First-principles data

| compound | symmetry | theory | Eg^dir (evGW₀) [eV] |
|---|---|---|---|
| O16SnTi5Zn4 | Cm | evGW0 from r²SCAN | 5.10 |